- adsorbed Cl atom on the Si-terminated NiSi2(111) surface precovered with 7.8 O atoms/nm², slab cell with a surface area of 1.15 nm²: rev-vdW-DF2 (remark: the surface itself rearranges; the layer rearranges into a lower form than its reference; an adsorbed state may be short-lived; the layer has a lower arrangement that the search missed; the search may have missed a lower arrangement of the layer; may include a further rebuilding of the surface) shortest Cl–Si bond length between adsorbate and surface 2.08 Å